Computed values

Q: What does r2SCAN+rVV10 give for a sheet of Sn3S2Se4 [Cm] (2 layers) (remark: doubtful)?
A: The electron affinity is 5.2 eV.

Q: What does HSE06 give for Sc substituting for Lu in LuYO3 [P3m1] (1 in 6)?
A: The theoretical widest gap near the Fermi level is 5.872 eV and the theoretical gap between filled and empty levels is 5.872 eV.

Q: What does SevenNet-0 (machine-learned potential) give for 1T-platinum diselenide [P3̄m1] (remark: doubtful: it includes the strain energy of another functional's geometry)?
A: The formation energy is -0.4 eV per atom.

Task: estimate the PBEsol result for a neutral N vacancy in ScInN2 [R-3m] (under -2% of biaxial strain in the (0001) plane ({111} on the underlying cubic axes), 28-atom cell).
Answer: theoretical widest gap near the Fermi level 1.403 eV and theoretical gap between filled and empty levels 0.000 eV

Task: estimate the PBE result for rhombohedral N₇Sc₄Y₃ [R3m].
Answer: formation energy -1.8 eV per atom

Task: estimate the r²SCAN result for a neutral Si vacancy (site 1 of 4) in GeSi2N4 [Pm] (28-atom cell).
Answer: net spin moment of the cell 4 μB and largest spin moment on one atom 0.695 μB

Q: What does PBEsol give for the (112̄0) face of hexagonal Bi₂CdK₂Zn [P6̄m2] (film 9.6 angstroms in thickness)?
A: The mean distance to the nearest neighbour is 2.940 Å, the distance between the film's outermost nuclei is 8.152 Å and the shortest distance between two atoms is 2.571 Å.

Q: What does PBE+D3(BJ) give for vanadium substituting for tungsten in trigonal NbS₂Se₂W [P3m1] (1/4 substitution) (remark: doubtful)?
A: The density of states within about 0.4 eV of the Fermi level is 0.512 states/eV per atom.

Task: estimate the PBEsol result for the (11-20) surface of Mg2Cd2HgS5 [R3m] (8.2 Å film).
Answer: theoretical smallest direct gap 1.786 eV

Task: estimate the PBEsol result for the (112̄0) face of rhombohedral Al₂NP [R3m] (film 3.4 angstroms in thickness).
Answer: mean distance to the nearest neighbour 1.927 Å, distance between the film's outermost nuclei 2.658 Å and shortest distance between two atoms 1.802 Å

Task: estimate the r²SCAN result for cobalt substituting for titanium (Co(Ti)) (site 2 of 2) in triclinic NbO₈Ti₂V [P1] (1/6 substitution) (remark: doubtful: it includes the strain energy of another functional's geometry).
Answer: substitution energy 5.8 eV

Task: estimate the r²SCAN result for the (110) face of cubic BeCuIrLi [F4̄3m] (film 5.9 angstroms in thickness).
Answer: theoretical band gap 0.0 eV

Task: estimate the r2SCAN+rVV10 result for antimony substituting for germanium (Sb(Ge)) in a sheet of germanium selenide (GeSe) (1/16 substitution) (remark: doubtful).
Answer: net spin moment of the cell 1 μB

Q: What does rSCAN give for hexagonal Ni₃Rh₂Y [P6/mmm]?
A: The theoretical band gap is 0.0 eV.

Task: estimate the PBEsol result for trigonal CGeSi₂ [P3m1].
Answer: density of states within about 0.2 eV of the Fermi level 0.260 states/eV per atom and mean Fermi velocity 5.762 10⁵ m/s

Task: estimate the PBEsol result for monoclinic Na₂S₃Zn₂ [P2₁/c].
Answer: lattice constant a 6.881 Å, lattice constant b 7.053 Å, lattice constant c 6.911 Å, density 3.077 g/cm³, mean distance to the nearest neighbour 2.431 Å and β of the conventional cell 118.6 °